{"formula": "Cl_O in amorphous In-Zn oxide (In:Zn = 1:1)", "case": "mean over sites, EF = E_CBM, vs. ½Cl2 and ½O2", "xc": "HSE06 hybrid DFT", "remark": "a learned potential made the glass; not checked against measurements; some sites trap no further electrons", "charged-state formation energy (q = +1) [eV]": 1.23}
{"formula": "gaseous InMe2(NMe3)", "case": "name: dimethyl(trimethylamine)indium", "xc": "B2GP-PLYP-D3(BJ)//ωB97X-D3(BJ)", "remark": "not checked against measurements", "vertical ionization potential [eV]": 5.84, "AIE [eV]": 4.85, "vertical electron affinity [eV]": 0.26, "adiabatic electron affinity (EA_a) [eV]": 0.81, "E(neutral) − E(anion) at the anion's equilibrium geometry [eV]": 1.20}